First-principles data

Zr₄RhSi₄ (space group C2/m)
functional: DFT-r2SCAN
volume: 17 Å³ per atom

CoSn2Bi3 (space group P4bm), no spin
functional: r2SCAN+rVV10
volume: 26 Å³ per atom

La₂NiN₃ (space group Immm)
functional: DFT-r2SCAN
volume: 15 Å³ per atom

Gd₂Ni₂O₅ (space group Pna2₁)
functional: r2SCAN+U
volume: 13 Å³ per atom